Calculated properties

With HSE06 + SOC, we obtain for Ag2InGaTe2Se2 [C2, #5] a undoped Seebeck coefficient with scattering by density of states (600 K) of -836 μV/K and a undoped Seebeck coefficient with scattering by density of states (900 K) of -554 μV/K.
Calculations on Al2CO [R-3m, #166] with HSE06 + SOC yield a undoped Seebeck coefficient with scattering by density of states (900 K) of -954 μV/K.